Calculations on V_O + F near the interface of a-HfO2 on a-Al2O3 (5.0 Å into the amorphous Al2O3 from interface 1) with r2SCAN (remark: one site in one model; not checked against measurements) yield a binding energy of F relative to a free F atom (positive if bound), Fermi level at the CBM of amorphous HfO2 of 5.19 eV. Calculations on In_Cd-doped wurtzite CdS (P63mc, 2.78% of Cd sites, 5.5×10²⁰ cm⁻³) (periodic array of neutral dopants, at the undoped r2SCAN+rVV10 lattice, no spin-orbit coupling) with r2SCAN (remark: not checked against measurements) yield a computed Eg (undoped host) of 1.659 eV. With r2SCAN, we obtain for Si diffusion along the bcc-W Σ13 (510)[001] symmetrical tilt grain boundary (remark: this method missed its lab check) a Q along [001] (formation + migration) of 3.67 eV. With HSE06, we obtain for Os at the Ga position in zinc-blende gallium arsenide (net spin 0 μB at charge +1 and 1 μB at charge 0) (remark: such energies were too low in their lab check) a vertical PL energy, conduction band electron captured by the defect at q = +1 of 0.44 eV, a vertical photoionization energy for electron emission from charge state 0 of 0.76 eV, a vertical optical emission energy, defect to valence band, charge 0 before capture of 0.59 eV and a Franck-Condon photoionization energy for hole release from charge +1 of 0.91 eV. With r2SCAN, we obtain for interstitial In diffusion in cubic trinickel silicide (Ni3Si) in No. 221 a QTAIM (Bader) net atomic charge of In at the saddle point of 0.28 e, a transition-state indium magnetic moment of 0 μ_B, a relaxation volume at the saddle point of 33.0 Å^3, a shortest In-Ni interatomic distance at the saddle point of 2.25 Å and a shortest In-Si interatomic distance at the saddle point of 2.42 Å. With PBEsol (partly with r2SCAN force constants) + T-matrix and Boltzmann transport, we obtain for the Zn vacancy in zinc-blende ZnTe (charge -2, no free-carrier scattering, 1e20 defects/cm³) (remark: the same calculation in r2SCAN missed its lab check on dopants that give free carriers; the defect's scattering is probably a little low; a lower structure may have been missed; this charge state may not be the stable one) an avg. phonon-defect relaxation rate 1/τ_def (f = 0.5 THz) of 0.39 ns⁻¹, an avg. phonon-defect relaxation rate 1/τ_def (f = 1 THz) of 9.1 ns⁻¹, an avg. phonon-defect relaxation rate 1/τ_def (f = 1.5 THz) of 38 ns⁻¹ and an avg. phonon-defect relaxation rate 1/τ_def (f = 2 THz) of 49 ns⁻¹. With PBEsol on HSE06 geometries, we obtain for a pair made of a native C interstitial and Mg at the Si position in 4H-silicon carbide in No. 186 (4H polytype, charge +1, spin 1/2, on the quasi-cubic site of Si, about Cs symmetry, nucleus: Si with 4 C at 1.87 to 1.88 Å, 2.52 Å from the atom with the most spin, mean of 2 alike) (remark: the isotropic part lacks core polarization) a ²⁹Si Fermi contact term of -42.5 MHz and an A_dip(²⁹Si) (A∥ = A_iso + 2A_dip) of -1.70 MHz. Calculations on interstitial Ag in rutile SnO2 in P42/mnm (in the lowest form on its migration path) with r2SCAN (remark: not checked against measurements) yield a relaxation volume for q = +2, EF at the VBM of 14.5 Å^3 and a relaxation volume at charge +2, Fermi level at the bottom of the conduction band of 31.7 Å^3. With r2SCAN, we obtain for amorphous SiOₓ (x = 1.5) containing one interstitial Mo atom (charge 0, mean over cells) (remark: the glass is a bond-switching model; an electronic state is unsure) an E_strain of the glass (transition state of migration) of 5.11 eV. Calculations on the reaction O-H* + O-In(OH)2* → (O)2In(OH)* + H2O (condensation; following O-H* + InMe3 → O-InMe2* + CH4 and then O-InMe2* + H2O → O-InMe(OH)* + CH4 and then O-InMe(OH)* + H2O → O-In(OH)2* + CH4; the grafted In is bonded to one O and two OH of the surface) on hydroxylated α-Al2O3(0001), with 15.3 bridging OH per nm² (1.37 nm² cell) with RPBE//r2SCAN+rVV10 (remark: not checked against measurements) yield a ΔE_rxn (to separated products) of 0.84 eV, a ΔE_rxn to the separated products at the best site found of 0.77 eV, an E_adsorbed products − E_reactants, before desorption of 0.59 eV and a desorption energy of the gas-phase product of 0.25 eV. With rev-vdW-DF2, we obtain for the reaction IrF6* → IrF5* + F* on Ir(211) precovered with 3.7 Si per nm² (1.09 nm² cell) (remark: further bonds break past the saddle) an Ir-F bond length in the transition state (breaking bond) of 2.44 Å, an absolute value of the transition-state imaginary frequency, frozen slab of 48 1/cm, a Q_ads^TS (Bader, net) of -2.12 e and a ZPE(TS) − ZPE(reactant state) of -0.01 eV. With PBEsol on r2SCAN geometries, we obtain for Ta at the Mo position in cubic trimolybdenum silicide (Mo3Si) in No. 223 (remark: not checked against measurements) a Ta impurity formation energy, referenced to bulk Ta and bulk Mo of -0.20 eV. With r2SCAN, we obtain for a Zn atom (bonded to 4 O; 1.88 Å from the defect) at an O vacancy (charge +2; the missing O was bonded to 4 Zn; nearest metals Zn at 1.9 Å, Zn at 2.2 Å, Zn at 2.4 Å, Zn at 2.7 Å and Zn at 2.9 Å) in amorphous oxide with a metal composition of In:Ga:Zn = 1:1:2 (remark: not checked against measurements; a learned potential made the glass; without the cell's charged background, about 0.2 eV higher per unit of positive charge; with the core hole its sign may differ) a ΔEB(Zn 1s, initial state) with respect to the pristine-film Zn average of 0.35 eV and an initial-state contribution to the Zn 1s binding energy shift, referenced to the same atom with no defect present of 0.67 eV. Calculations on an O atom (bonded to 3 Zr at 1.96 to 2.18 Å; 3.3 Å from the defect's centre; 1.6 Å into the amorphous ZrO2 from the interface) at an O vacancy (charge +2; 2.8 Å into the amorphous ZrO2 from the interface) in a stack of a-ZrO2 on a-SiO2 with r2SCAN ΔSCF on HSE06 geometries (remark: atoms' shifts narrowly missed their lab check; one small model of the interface; includes a wider rearrangement of the stack; atoms move off their sites) yield an O 1s CLS vs. mean BE inside defect-free a-ZrO2 of 0.56 eV. Calculations on the third transition state in the aqueous cleavage of the Si-O bond of Si(OSiH3)(OH)F-OSiH3 (a cluster model of SiO2) by H2F3⁻ (3 further explicit waters, etchant at 1 mol/L, associative path; at this point: Si-O breaks) with B3LYP-D4/C-PCM yield a Si-O bond distance (bond to the leaving group) of 2.272 Å and a magnitude of the imaginary wavenumber of 155 1/cm. Calculations on the reaction SiH2I2* → SiHI2* + H* on Si-terminated NiSi2(111) precovered with 7.8 CO per nm² (1.15 nm² cell) with r2SCAN+rVV10//rev-vdW-DF2 (remark: the same calculation in rev-vdW-DF2 missed its lab check on clean surfaces' barriers; the layer has a lower arrangement that the search missed; the surface itself rearranges; counts from the reactant's rearranged layer; the top may be too high, as its layer is in a higher form than the reactant's; the layer is metastable) yield a transition-state energy relative to the gas-phase reactant of 0.52 eV. With RPBE on r2SCAN geometries, we obtain for interstitial Ge diffusion in orthorhombic iridium monosilicide (IrSi) in No. 62 (axes b < a < c) (remark: not checked against measurements; a lower, disordered structure isn't counted) a migration energy along [010] of 0.98 eV, a migration barrier within the (100) plane of 1.45 eV, a migration barrier in all three dimensions of 1.55 eV, a formation energy of the highest transition state for Ge migration, referenced to bulk Ge of 3.31 eV, an energy cost of the true interstitial over the most stable form, where it replaces a host atom on its site of 0.60 eV and an Em for the direct interstitial mechanism, solute never residing on a host site of 1.10 eV. With r2SCAN+rVV10, we obtain for the reaction O-H* + Zr(NMe2)4 → O-Zr(NMe2)3* + HNMe2 (first ligand exchange) on hydroxylated w-ZnO(10-10) (3.0 terminal OH, 3.0 bridging OH and 3.0 H2O per nm²) (1.34 nm² cell) (remark: the saddle covers only a later part of the step) a transition-state Bader charge of the reacting H atom of 0.48 e, a transition-state Bader charge of the reacting Zr atom of 2.41 e and a transition-state Bader charge of the reacting N atom of -1.20 e. With binary-encounter-Bethe (BEB) theory on G0W0 levels//ωB97X-D3(BJ), we obtain for gaseous P(OH)3 (name: trihydroxyphosphine) (remark: not checked against measurements) a kiz (Maxwellian, Te = 2 eV) of 1.5e-16 m³/s, a kiz (Maxwellian, Te = 3 eV) of 1.3e-15 m³/s, a kiz (Maxwellian, Te = 5 eV) of 9.5e-15 m³/s and a kiz (Maxwellian, Te = 10 eV) of 5.4e-14 m³/s. With PBE0-D3(BJ)/SMD//B3LYP-D4, we obtain for the aqueous cleavage of the Si-O bond of Si(OH)F2-OH by two HF (3 further explicit waters, etchant at 1 mol/L, its parts already together, associative path) (remark: this method missed its lab check; the change with temperature is unreliable) a log10 of the pseudo-first-order Eyring rate constant per bond in s⁻¹ at 80 °C and 1 mol/L preassociated etchant of 4.9. Calculations on the third intermediate in the aqueous cleavage of the Sc-O bond of ScF2(H2O)-OSc(OH)2(H2O) (a cluster model of Sc2O3) by H2O2 (keeping its O-O bond) (3 further explicit waters, etchant at 1 mol/L, a path on which the metal first binds the new group; at this point: with the bond whole and a new group other than water on the metal) with B3LYP-D4/C-PCM yield a Sc-O bond distance (bond to the leaving group) of 2.119 Å. Calculations on the gas-phase reaction WHCl5 + H2 → WH2Cl4 + HCl with ωB97M-V//ωB97X-D3(BJ) yield an Eckart transmission coefficient for the highest-energy transition state at 100 °C of 1.6, an Eckart transmission coefficient for the highest-energy transition state at 200 °C of 1.3, an Eckart transmission coefficient for the highest-energy transition state at 300 °C of 1.2 and an Eckart transmission coefficient for the highest-energy transition state at 400 °C of 1.1. Calculations on a C atom (in C6H18N3Si; bonded to 3 H and N; one of 6 alike) of the adsorbed product of the step O-H* + SiH(NMe2)3 → O-Si(NMe2)3* + H2 on α-cristobalite SiO2(101) surface with 4.9 single silanol groups per nm² (coverage 0.61 per nm²) with PBEsol ΔSCF on r2SCAN+rVV10 geometries (remark: not checked against measurements; the product may have lower forms) yield a C 1s core-level shift (CLS) referenced to C with 3 H and one N as bonded neighbors in the free tris(dimethylamino)silane (3DMAS) molecule of 0.01 eV. Calculations on one Ca atom on free-standing graphene with a divacancy whose 4 rim atoms are replaced by N and O in turn (at the transition state for passing through) with r2SCAN+rVV10 (remark: the spin state depends on the k-mesh) yield a local magnetic moment on the Ca atom from Hirshfeld partitioning of 0.02 μ_B and a total magnetization of 0.86 μ_B. Calculations on Os at the Hf position in monoclinic hafnia (charge +1, spin 3/2, about C1 symmetry, nucleus: O with 1 Os at 1.95 Å and 2 Hf at 2.19 to 2.22 Å, 1.95 Å from the atom with the most spin) with HSE06 yield a smallest-magnitude principal value of the ¹⁷O hyperfine tensor of -3.58 MHz, a principal component of A(¹⁷O) with the second-largest magnitude of 6.54 MHz, a ¹⁷O principal hyperfine coupling constant (largest in magnitude) of -13.7 MHz and a core-polarization contribution to the ¹⁷O isotropic hyperfine coupling constant of 6.81 MHz. Calculations on the etch step (*Ge)GeF3 → *GeF + GeF2(g) (GeF2 leaving; once the site has reacted with 2 HF) on H-covered Ge(111) with one adatom bound to each topmost Ge (1.25 nm² cell) with transition-state theory on RPBE//r2SCAN+rVV10 (remark: r2SCAN+rVV10 missed its lab check on barriers) yield a log₁₀ k at 25 °C (barrier crossing, k in s⁻¹) of 2.0, a log₁₀ k at 250 °C (barrier crossing, k in s⁻¹) of 7.1 and a log₁₀ k at 600 °C (barrier crossing, k in s⁻¹) of 9.8. With PBE0-D3(BJ)/SMD//B3LYP-D4, we obtain for the rupture of the Si–N linkage upon OH⁻ attack on SiF3–NHSiF3 (a molecular model of silicon nitride) in aqueous media (3 further explicit waters, etchant at 1 mol/L, an alternative to the lowest path found, associative path) (remark: this method missed its lab check; ωB97M-V's Si-N barriers are far below those from measured etch rates) an effective activation Gibbs energy at 25 °C (maximum rise above the lowest preceding minimum, reactants included) of 80.5 kJ/mol. Calculations on near-surface outward diffusion of atomic N in the Al-terminated Al3Ta(110) slab (the most weakly bound atom of an adsorbed layer of 4.3 N atoms/nm² (3 per cell), with the others left on the surface, from its most stable site up to 2.15 Å deep to that on the surface) with RPBE + harmonic transition-state theory on rescaled rev-vdW-DF2 geometries and vibrations (remark: not checked against measurements) yield a log₁₀(k/s⁻¹) at 200 °C of 2.6, a log₁₀(k/s⁻¹) at 300 °C of 4.4 and a log₁₀(k/s⁻¹) at 400 °C of 5.7. With HSE06 ΔSCF on r2SCAN+rVV10 geometries, we obtain for a surface Ti atom (bonded to 5 O, and to O of the adsorbate; 1.2 Å below the adsorbate-free surface's top heavy atom; one of 2 alike) beside reacted acetylacetone (enol) (split into C5H7O2 (on Ti) and H (on O)) on clean rutile TiO2(110) surface (coverage 0.87 per nm²) (remark: its calibration, in a metal, may not carry over; other products may be lower; less sure, as electrons probably drifted into a level that the hole pulls down; less sure for a transition metal in a compound) an EB(Ti 2p3/2) (adsorbate-free surface E_vac = 0, calibrated to one experimental line) of 464.32 eV. With PBEsol, we obtain for the band of the C-H stretch of CH bonded to two C and Pt (the lower in wavenumber of 2 such; one mode per cell) at the reacting site after the step Pt(MeCp)Me3 → Pt(MeCp)Me2* + Me* on Ru(0001) surface with a (2×2) overlayer of O in hcp hollows at 0.25 ML coverage (1.0 nm² cell) (remark: the product may have lower forms) an average length of the stretching bonds of 1.122 Å. Calculations on a pair made of Y at the Zr position and C at the O position in baddeleyite (zirconium dioxide) (charge +2, spin 1/2, on the O site with 3 Zr at a mean 2.09 Å, about C1 symmetry, nucleus: Zr with 6 O at 2.07 to 2.24 Å and 1 C at 2.31 Å, 2.31 Å from the atom with the most spin) with DD-PBE0 on HSE06 geometries (remark: the isotropic part lacks core polarization) yield an axial hyperfine parameter b of ⁹¹Zr (defined by A∥ = a + 2b) of -12.4 MHz. Calculations on Rh(cod)(Cp)* + O* → Rh(cyclo[CCH2CH2CHCHCH2CH2CH])(Cp)* + OH* on Rh(100) (cod: 1,5-cyclooctadiene) with harmonic transition-state theory on optB88-vdW//rev-vdW-DF2 (remark: the same calculation in rev-vdW-DF2 missed its lab check on barriers; an adsorbate's ring lies on the surface, and has nearly left its metal) yield a log10(k_rev/s⁻¹) at 300 °C, per site at unit coverages of -15.5.